Simulation summary

Within r²SCAN, a Zn atom (bonded to 5 O; 3.50 Å from the defect) at an O vacancy holding two H (charge +2; as one H on metal and a hydroxyl; the missing O was bonded to 1 In, 1 Ga and 1 Zn; nearest metals Ga at 2.1 Å, Zn at 2.2 Å, In at 2.7 Å, Ga at 2.8 Å and Zn at 3.1 Å) in amorphous In-Ga-Zn-O (In:Ga:Zn = 1:4:1) (remark: not checked against measurements; a learned potential made the glass; without the cell's charged background, about 0.2 eV higher per unit of positive charge; with the core hole its sign may differ) is found to have a Zn 1s XPS binding energy shift (initial-state approximation) referenced to the mean of all Zn sites in the defect-free film of 0.18 eV and a Zn 1s binding energy shift in the initial-state approximation, relative to the same atom without the defect of 0.29 eV.

Within r²SCAN, a Zn atom (bonded to 4 O; to 5 O without the defect; 3.61 Å from the defect) at an O vacancy holding one H (charge +1; as H on metal; the missing O was bonded to 3 In and 2 Zn; nearest metals Zn at 1.9 Å, In at 2.1 Å, In at 2.5 Å, In at 2.7 Å and Zn at 2.7 Å) in indium zinc oxide (amorphous, 1 In per 2 Zn) (remark: not checked against measurements; a learned potential made the glass; without the cell's charged background, about 0.2 eV higher per unit of positive charge; with the core hole its sign may differ) is found to have a Zn 1s XPS binding energy shift (initial-state approximation) referenced to the mean of all Zn sites in the defect-free film of 0.07 eV and a Zn 1s binding energy shift in the initial-state approximation, relative to the same atom without the defect of 0.15 eV.

Within r²SCAN, a Zn atom (bonded to 4 O; 3.75 Å from the defect) at interstitial H (charge -1; as a hydroxyl; nearest metals In at 2.3 Å, Zn at 2.3 Å, Zn at 2.6 Å, In at 2.7 Å and In at 2.8 Å) in amorphous In-Ga-Zn oxide (In:Ga:Zn = 3:1:1) (remark: not checked against measurements; a learned potential made the glass; it may ionize in a larger cell; metals trap two of the electrons, and in HSE06 such forms are almost never as stable as charge +1; without the cell's charged background, about 0.2 eV higher per unit of positive charge; with the core hole its sign may differ) is found to have a Zn 1s XPS binding energy shift (initial-state approximation) referenced to the mean of all Zn sites in the defect-free film of -0.08 eV and a Zn 1s binding energy shift in the initial-state approximation, relative to the same atom without the defect of -0.05 eV.

A Zn atom (bonded to 4 O; 3.78 Å from the defect) at an O vacancy (charge +2; the missing O was bonded to 3 Ga; nearest metals Ga at 1.8 Å, Ga at 2.2 Å, Ga at 2.5 Å, Zn at 2.9 Å and Zn at 3.8 Å) in gallium zinc oxide (amorphous, 1 Ga per 1 Zn) was studied in r²SCAN (remark: not checked against measurements; a learned potential made the glass; includes a lasting rearrangement of the glass; without the cell's charged background, about 0.2 eV higher per unit of positive charge; with the core hole its sign may differ), where its Zn 1s XPS binding energy shift (initial-state approximation) referenced to the mean of all Zn sites in the defect-free film equals 0.02 eV and its Zn 1s binding energy shift in the initial-state approximation, relative to the same atom without the defect equals -0.13 eV.

Within r²SCAN, a Zn atom (bonded to 4 O; 2.19 Å from the defect) at an O vacancy (charge +2; the missing O was bonded to 1 In and 3 Zn; nearest metals Zn at 2.2 Å, Zn at 2.2 Å, Zn at 2.3 Å, In at 2.4 Å and Zn at 3.0 Å) in amorphous In-Ga-Zn-O (In:Ga:Zn = 1:3:6) (remark: not checked against measurements; a learned potential made the glass; includes a lasting rearrangement of the glass; without the cell's charged background, about 0.2 eV higher per unit of positive charge; with the core hole its sign may differ) is found to have a Zn 1s XPS binding energy shift (initial-state approximation) referenced to the mean of all Zn sites in the defect-free film of 0.32 eV and a Zn 1s binding energy shift in the initial-state approximation, relative to the same atom without the defect of 0.26 eV.

Within r²SCAN, a Zn atom (bonded to 4 O; to 5 O without the defect; 3.92 Å from the defect) at interstitial H (charge -1; as H on metal; nearest metals Ga at 1.9 Å, In at 1.9 Å, Ga at 3.0 Å, Ga at 3.2 Å and Ga at 3.3 Å) in amorphous In-Ga-Zn oxide (In:Ga:Zn = 2:3:1) (remark: not checked against measurements; a learned potential made the glass; usually not the lowest form at this charge; without the cell's charged background, about 0.2 eV higher per unit of positive charge; with the core hole its sign may differ) is found to have a Zn 1s XPS binding energy shift (initial-state approximation) referenced to the mean of all Zn sites in the defect-free film of 0.16 eV and a Zn 1s binding energy shift in the initial-state approximation, relative to the same atom without the defect of -0.02 eV.

Within r²SCAN, a Zn atom (bonded to 4 O; 4.00 Å from the defect) at an O vacancy (charge +2; the missing O was bonded to 2 Ga and 1 Zn; nearest metals Ga at 1.9 Å, Zn at 2.6 Å, Ga at 2.6 Å, Ga at 3.3 Å and Zn at 3.4 Å) in amorphous In-Ga-Zn-O (In:Ga:Zn = 1:3:2) (remark: not checked against measurements; a learned potential made the glass; without the cell's charged background, about 0.2 eV higher per unit of positive charge; with the core hole its sign may differ) is found to have a Zn 1s XPS binding energy shift (initial-state approximation) referenced to the mean of all Zn sites in the defect-free film of 0.11 eV and a Zn 1s binding energy shift in the initial-state approximation, relative to the same atom without the defect of -0.15 eV.

A Zn atom (bonded to 4 O; 2.53 Å from the defect) at an O vacancy with one H 3.4 Å away (charge -1; as H on metal; the missing O was bonded to 4 Zn; the metals nearest to the vacant site are In at 1.8 Å, Zn at 1.9 Å, Zn at 1.9 Å, Zn at 2.7 Å and Zn at 3.1 Å) in amorphous In-Zn oxide (In:Zn = 1:3) was studied in r²SCAN (remark: not checked against measurements; a learned potential made the glass; it may ionize in a larger cell; metals trap two of the electrons, and in HSE06 such forms are almost never as stable as charge +1; without the cell's charged background, about 0.2 eV higher per unit of positive charge; with the core hole its sign may differ), where its Zn 1s XPS binding energy shift (initial-state approximation) referenced to the mean of all Zn sites in the defect-free film equals -0.11 eV and its Zn 1s binding energy shift in the initial-state approximation, relative to the same atom without the defect equals -0.09 eV.